Simulation summary

At the r2SCAN+rVV10 level, a C atom (bonded to O and 2 C, and to O of the surface) of intact adsorbed hexafluoroacetylacetone (enol) on monoclinic HfO2(-111) hydroxylated to 2.3 bridged and 2.3 terminal OH groups/nm² (θ = 0.76 nm⁻²) (remark: at best metastable, as a reacted form is lower; a bond of the surface opens) shows a bond length C-O of 1.43 Å, a shortest bond length C-C of 1.51 Å, a longest bond length C-C of 1.56 Å, a bond length C-O (to the surface) of 1.38 Å and a height above the adsorbate-free surface's top heavy atom of 0.8 Å.

According to r2SCAN+rVV10, a C atom (bonded to O and Co, and to Ni of the surface) of intact adsorbed Co(CO)3(NO) on bare NiSi(010), in the setting Pnma, whose b is the shortest axis (coverage 0.89 per nm²) (remark: the thin slab distorts; the surface is metastable, as it has a lower form; partly dissociated, with a bond stretched by over 18%; a bond of the surface opens) has a bond length C-O of 1.16 Å, a bond length C-Co of 1.83 Å, a bond length C-Ni (to the surface) of 2.00 Å and a height above the adsorbate-free surface's top heavy atom of 2.1 Å.